DFT results

ZrNbSi in Ima2, no. 46
functional: PET-MAD-S 1.6 (machine-learned potential)
wavenumber of the lowest-lying optical phonon at the Brillouin zone centre (negative if imaginary): 143.9 cm⁻¹

BaGe2O3 in Imma, no. 74
functional: HSE06
theoretical direct band gap: 2.379 eV

Ti2Li in I4/mmm, on the lattice of Ti2Ag
functional: PET-OMAD-S (machine-learned potential)
wavenumber of the lowest-lying optical phonon at the Brillouin zone centre (negative if imaginary): 202.2 cm⁻¹

CaLa2Cu in P4mm
functional: PET-MAD-S 1.6 (machine-learned potential)
remark: without LO-TO splitting
maximum zone-center phonon frequency (no LO-TO splitting): 158 cm⁻¹

Hf2ZrTa3Ti6 in Cmmm, no. 65
functional: r2SCAN
electronic DOS in a window of about ±0.4 eV centered on the Fermi energy: 1.368 states/eV per atom

GdGa3O6 in R3, +2.4% uniaxial strain along [0001]
functional: HSE06
largest on-site spin moment: 6.912 Bohr magnetons
elastic strain energy: 4.099 meV per atom
applied uniaxial stress (σ > 0 for tension): 5.088 GPa

ordered Cs0.5K0.5AgTe in P-3m1, no. 164
functional: PBEsol+D3(BJ)
ΔHf: -0.58 eV/atom

RbCdLaF6 in P312, no. 149
functional: r2SCAN
ρ_calc: 3.940 g/cm^3
mean distance to the closest neighbouring atom: 2.323 angstrom
lattice parameter a: 6.244 angstrom
⟨d⟩ from the La site to its 6 NNs: 2.337 angstrom

Cd3Al2Te6 in R3
functional: PBEsol
me*: 0.14 m0

HfNi4Au in F-43m, no. 216
functional: PBEsol
wavenumber of the lowest-lying optical phonon at the Brillouin zone centre (negative if imaginary): 123.6 cm⁻¹
electron-phonon coupling strength λ: 0.135
electron mean free path (EMFP) at room temperature: 10.04 nm

MgCd2S2Te in P3m1, no. 156, at 3 GPa
functional: HISS
cell volume per atom: 26.0 Å³/atom

MoNiAl in P-6m2, no. 187
functional: HSE06
remark: doubtful
C44: 87.73 GPa
Poisson's ratio (Voigt–Reuss–Hill average): 0.277
isotropic aggregate VP: 6.125 km s⁻¹
vt (polycrystal): 3.399 km s⁻¹
Debye temperature (elastic): 472.4 K